Calculated properties

compound	space group	functional	result
SnCoCu₆S₈	F4̄3m, cubic	DFT-r2SCAN	n(Cu 3d) per atom summed over filled states 9.6; copper 3d band centre (filled states only, Fermi level at zero) -2.36 eV; n(Co 3d) per atom summed over filled states 7.4; cobalt 3d band centre (filled states only, Fermi level at zero) -2.64 eV; n(Sn 5s) per atom summed over filled states 1.2; tin 5s band centre (filled states only, Fermi level at zero) -8.97 eV
ScAgNa₂F₆	R3, rhombohedral	DFT-r2SCAN	n(Ag 4d) per atom summed over filled states 10; band center ε_4d − E_VBM of occupied Ag states -0.54 eV; n(Sc 3d) per atom summed over filled states 1.0; band center ε_3d − E_VBM of occupied Sc states -4.26 eV; n(F 2p) per atom summed over filled states 5.7; band center ε_2p − E_VBM of occupied F states -3.57 eV
CaAu2Bi2	P21/m	r2SCAN+rVV10	n(Au 5d) per atom summed over filled states 9.7; gold 5d band centre (filled states only, Fermi level at zero) -4.94 eV; n(Bi 6s) per atom summed over filled states 1.9; bismuth 6s band centre (filled states only, Fermi level at zero) -11.31 eV; n(Bi 6p) per atom summed over filled states 3.7; bismuth 6p band centre (filled states only, Fermi level at zero) -3.11 eV
VNi2Ir	I-4m2	DFT-r2SCAN	n(V 3d) per atom summed over filled states 3.9; vanadium 3d band centre (filled states only, Fermi level at zero) -2.49 eV; n(Ni 3d) per atom summed over filled states 8.8; nickel 3d band centre (filled states only, Fermi level at zero) -2.06 eV; n(Ir 5d) per atom summed over filled states 8.0; iridium 5d band centre (filled states only, Fermi level at zero) -3.66 eV
CeEuB8	Cmmm	DFT-r2SCAN	n(Eu 4f) per atom summed over filled states 6.7; europium 4f band centre (filled states only, Fermi level at zero) -0.49 eV; n(B 2p) per atom summed over filled states 2.3; boron 2p band centre (filled states only, Fermi level at zero) -4.70 eV
AuSc₃Si₃	C2/m, monoclinic	DFT-r2SCAN	n(Sc 3d) per atom summed over filled states 1.9; scandium 3d band centre (filled states only, Fermi level at zero) -2.06 eV; n(Au 5d) per atom summed over filled states 9.5; gold 5d band centre (filled states only, Fermi level at zero) -6.24 eV; n(Si 3p) per atom summed over filled states 3.2; silicon 3p band centre (filled states only, Fermi level at zero) -3.55 eV
C₁₈H₁₂CrF₆	P1̄, triclinic	r2SCAN+rVV10	n(Cr 3d) per atom summed over filled states 4.9; band center ε_3d − E_VBM of occupied Cr states -1.16 eV; n(C 2p) per atom summed over filled states 2.3; band center ε_2p − E_VBM of occupied C states -6.60 eV; n(H 1s) per atom summed over filled states 0.6; band center ε_1s − E_VBM of occupied H states -7.45 eV
cubic perovskite SrRbCl₃	-	r2SCAN+rVV10	n(Rb 4p) per atom summed over filled states 6.0; band center ε_4p − E_VBM of occupied Rb states -9.10 eV; n(Cl 3p) per atom summed over filled states 5.8; band center ε_3p − E_VBM of occupied Cl states -0.79 eV